DFT results

compound; case; functional; remark; result
a-InGaZnO4 (cooling rate 3 K/ps); "O atom (bonded to 2 In and 1 Ga; 3.15 Å from the defect) at an O vacancy (charge 0; the missing O was bonded to 2 In and 1 Zn; nearest metals In at 1.8 Å, In at 1.9 Å, Zn at 2.0 Å, Ga at 3.0 Å and Zn at 3.4 Å)"; r2SCAN meta-GGA; "such values missed their lab check; a learned potential made the glass"; "C_Q (e²qQ/h) of ¹⁷O 5.03 MHz; asymmetry parameter of the nuclear quadrupole interaction 0.26"
dried a-SiO2 with strained, exposed Si sites and 1.4 free OH/nm²; reaction RuO4 → RuO3* + O* (opening one of the surface's Si-O bonds), 1.45 nm² cell, gas at 10 Pa; transition-state theory on HSE06-D3(BJ)//r2SCAN+rVV10; "r2SCAN+rVV10 missed its lab check on sticking probabilities; a higher saddle may lie on the way; an unconfirmed saddle; one patch of a glass that a learned potential made; the product can fall back, so it assumes a further step that takes 1 s; the slab has a lower form; with estimated vibrations"; "log10 of the net turnover frequency in s⁻¹ at 150 °C, neglecting competing reactions -0.1; log10 of the net turnover frequency in s⁻¹ at 250 °C, neglecting competing reactions -2.6; log10 of the net turnover frequency in s⁻¹ at 350 °C, neglecting competing reactions -4.3; log10 of the net turnover frequency in s⁻¹ at 450 °C, neglecting competing reactions -5.4"